Computed values

According to HSE06 hybrid DFT, Pb2Si3Sn5 (R3m) has an E_form of 0.29 eV/atom.
At the HSE06 hybrid DFT level, AlNi2 (I4/mmm) (remark: without LO-TO splitting) shows a highest optical phonon frequency at Γ of 322 cm⁻¹.
At the r2SCAN meta-GGA level, GeSbZr (P4/nmm) (-1% uniaxial deformation along [001]) shows an atomic volume of 21.1 Å^3/atom.
At the r2SCAN meta-GGA level, magnesium metaphosphate (P-31m) shows a directionally averaged hole effective mass (harmonic mean) of 2.636 m_0.
According to DFT (PBEsol), FeNiP (P-62m) ([11-20], [0001] shear strain component = +1.8%) has a wavenumber of the lowest-lying optical phonon at the Brillouin zone centre (negative if imaginary) of 117.6 cm⁻¹.
According to DFT-LDA, FeNaO3 (R-3c) (remark: not the ground state; doubtful: it includes the strain energy of another functional's geometry) has an E_form of -1.50 eV/atom.
At the PET-OMat-S (machine-learned potential) level, Mn4Pd4Ge (I4/mmm) (remark: not the ground state) shows an E_form of -0.14 eV/atom.
According to PET-OMat-S (machine-learned potential), BiHfZn (I4/mmm) (in the TiZnBi lattice) (remark: without LO-TO splitting) has a highest optical phonon frequency at Γ of 181 cm⁻¹.
According to optB86b-vdW, CdCs2O4Zr (I-4) (remark: doubtful) has a directionally averaged hole effective mass (harmonic mean) of 2.953 m_0.
According to r2SCAN meta-GGA, Ga2N3Sc (Imm2) (remark: doubtful) has a directionally averaged hole effective mass (harmonic mean) of 1.995 m_0.
At the DFT (PBEsol) level, BeCs4P2 (R-3m) shows a directionally averaged hole effective mass (harmonic mean) of 1.069 m_0, a shear modulus (VRH average) of 7.32 GPa, a polycrystalline Young's modulus (Hill) of 18.99 GPa, an elastic stiffness coefficient c11 of 26.92 GPa and an elastic stiffness coefficient c12 of 12.67 GPa.
According to r2SCAN meta-GGA, Fe2Mn3 (P4/mmm) (remark: doubtful: it relaxed to a cell whose proportions differ from the given one's by over 8%) has a net magnetic moment μ of 2.47 μB per atom.